Calculated properties

| formula | system | method | remark | interatomic distance across the newly formed H–Mo bond in the relaxed product [angstrom] | interatomic distance across the newly formed O–Si bond in the relaxed product [angstrom] |
|---|---|---|---|---|---|
| 4H-SiC(0001) with 1 ML of H (one atop each surface Si) | reaction Si-H* + MoO2Cl2 → Si-(MoO2Cl2·H)*, surface cell area 0.98 nm² | r2SCAN+rVV10 | on the hexagonally stacked one of this polytype's two terraces | 1.68 | 1.66 |